Simulation summary

Within PBEsol+SOC, a thin (101)-oriented layer of MgSc4Ag (thickness ≈ 13 Å, Zr substituted for the outermost Sc) is found to have a density of states N(E) averaged over approximately EF ± 0.2 eV of 1.476 states/eV per atom.
Within HSE06, Gd2Au2Sn(100) (space group P4/mbm, tetragonal) (film 3.9 angstroms in thickness) (remark: doubtful) is found to have a density of states N(E) averaged over approximately EF ± 0.2 eV of 0.481 states/eV per atom.
CuSn4(101) (space group P4/nbm, tetragonal) (film 6.4 angstroms in thickness) was studied in LDA, where its density of states N(E) averaged over approximately EF ± 0.2 eV equals 0.434 states/eV per atom.
Within HSE06, Sr4CaZn(110) (space group P4/mmm, tetragonal) (film 11.1 angstroms in thickness) (remark: doubtful) is found to have a density of states N(E) averaged over approximately EF ± 0.2 eV of 0.925 states/eV per atom.
Within BLYP, the (110) surface of TiRu2Ni3Al4 (space group P4mm) (8.4 Å film) (remark: doubtful) is found to have a density of states N(E) averaged over approximately EF ± 0.2 eV of 0.611 states/eV per atom.
Mg2LaY2(001) (space group Cmcm, orthorhombic) (film 5.5 angstroms in thickness) was studied in HSE12s, where its density of states N(E) averaged over approximately EF ± 0.2 eV equals 1.034 states/eV per atom.
The (11-20) surface of CuTiGe (space group P63mc) (6.1 Å film) was studied in r2SCAN, where its density of states N(E) averaged over approximately EF ± 0.2 eV equals 0.738 states/eV per atom.
Within r2SCAN+rVV10, Ba2AgO4(001) (space group I4/mmm, tetragonal) (film 6.4 angstroms in thickness) (remark: doubtful: the average over energy may be far from the value at the Fermi level itself, and can even change the other way) is found to have a density of states N(E) averaged over approximately EF ± 0.2 eV of 0.330 states/eV per atom.
Within HSE06, Rh6Zn5B(001) (space group Immm, orthorhombic) (film 6.1 angstroms in thickness) is found to have a density of states N(E) averaged over approximately EF ± 0.2 eV of 0.424 states/eV per atom.
Within HSE06, a thin (010)-oriented layer of LaNi2Zn5 (roughly 7 angstroms thick, using the ordered phase's crystallographic axes, outermost zinc atoms replaced by magnesium) is found to have a density of states N(E) averaged over approximately EF ± 0.2 eV of 0.481 states/eV per atom.
Mg2Y(001) (space group I41/amd, tetragonal) (film 13.8 angstroms in thickness) was studied in r2SCAN+D3(BJ)-ATM+SOC, where its density of states N(E) averaged over approximately EF ± 0.2 eV equals 1.003 states/eV per atom.
TaNiAl2(110) (space group P4/mmm, tetragonal) (film 8.0 angstroms in thickness) was studied in HSE03+SOC, where its density of states N(E) averaged over approximately EF ± 0.2 eV equals 0.419 states/eV per atom.
A (010) film of PdNi2P (about 8 Å thick (on the ordered crystal's own axes), with Pt for the outermost Pd) was studied in rev-vdW-DF2, where its density of states N(E) averaged over approximately EF ± 0.2 eV equals 0.654 states/eV per atom.
Within vdW-DF-C09, a 2D form of ScGeSe3 (space group Cmc21, orthorhombic) (1-layer-thick film) is found to have a density of states N(E) averaged over approximately EF ± 0.2 eV of 0.288 states/eV per atom.
Within r2SCAN, a (111) film of YbIn3 (about 8 Å thick, with Pb for the outermost In) (remark: doubtful) is found to have a density of states N(E) averaged over approximately EF ± 0.2 eV of 1.023 states/eV per atom.
CoPtCu2(100) (space group I4/mmm, tetragonal) (film 3.6 angstroms in thickness) was studied in r2SCAN, where its density of states N(E) averaged over approximately EF ± 0.2 eV equals 0.643 states/eV per atom, its spin polarization near the Fermi level equals -52.97 % and its highest spin moment of any atom equals 2.169 μ_B.
Ta2WAl(110) (space group P4/mmm, tetragonal) (film 7.0 angstroms in thickness) was studied in r2SCAN, where its density of states N(E) averaged over approximately EF ± 0.2 eV equals 0.686 states/eV per atom.
Hf2Ti3Ge4(100) (space group P21/c, monoclinic) (film 12.9 angstroms in thickness) was studied in r2SCAN, where its density of states N(E) averaged over approximately EF ± 0.2 eV equals 0.690 states/eV per atom.
Within r2SCAN, V2Mn3CoSi2 (space group R3m, rhombohedral) is found to have a density of states N(E) averaged over approximately EF ± 0.2 eV of 0.164 states/eV per atom.
Within r2SCAN+D3(BJ)-ATM+SOC, ThIrSi3(100) (space group I4mm, tetragonal) (film 4.2 angstroms in thickness) is found to have a density of states N(E) averaged over approximately EF ± 0.2 eV of 0.465 states/eV per atom.
IrPt2B2 (space group C2/m, monoclinic) was studied in HSE06, where its density of states N(E) averaged over approximately EF ± 0.2 eV equals 0.239 states/eV per atom.
Within rev-vdW-DF2, Zr4Ru (space group I4/m) is found to have a density of states N(E) averaged over approximately EF ± 0.2 eV of 1.140 states/eV per atom.
Within v2-sregTM, NbIr2(001) (space group I41/amd, tetragonal) (film 6.0 angstroms in thickness) is found to have a density of states N(E) averaged over approximately EF ± 0.2 eV of 1.075 states/eV per atom.
Within HSE06, Y6C2N(010) (space group C2/m, monoclinic) (film 7.1 angstroms in thickness) is found to have a density of states N(E) averaged over approximately EF ± 0.2 eV of 0.680 states/eV per atom.